First-principles data

## SnCdCu2Se3S in Cm
r2SCAN results
formation energy: -0.5 eV/atom